Calculated properties

[LDA] SnFeNa₂S₄ [No. 42]: largest atomic spin magnetic moment = 3.029 Bohr magnetons
[HSE06+D3] C₄H₁₂Br₄FeP [No. 216], +2% biaxial strain in the (001) plane, other dimensions held: largest atomic spin magnetic moment = 3.952 Bohr magnetons, elastic strain energy = 0.295 meV atom⁻¹, average of the two in-plane principal stresses (tension taken as positive) = 0.286 GPa
[r2SCAN+D3(BJ)] VW₂S₄Se₂ [No. 156], spins alternating (0001) planes: largest atomic spin magnetic moment = 1.024 Bohr magnetons
[SCAN] TiMnCl₆ [No. 148]: largest atomic spin magnetic moment = 4.398 Bohr magnetons
[HSE] NiO, sheet, on the lattice of SnO: largest atomic spin magnetic moment = 0.000 Bohr magnetons
[r²SCAN] KRhF6 [R-3], -1% biaxial strain in the (10-10) plane: largest atomic spin magnetic moment = 1.258 Bohr magnetons, elastic strain energy = 0.624 meV atom⁻¹, average of the two in-plane principal stresses (tension taken as positive) = -0.435 GPa
[M06-SX] NiSr₃N₂O [No. 123], +1.5% biaxial strain in the (001) plane: largest atomic spin magnetic moment = 1.290 Bohr magnetons
[HSE] CuZn₇O₈ [No. 123], -2% biaxial strain in the (110) plane: largest atomic spin magnetic moment = 0.781 Bohr magnetons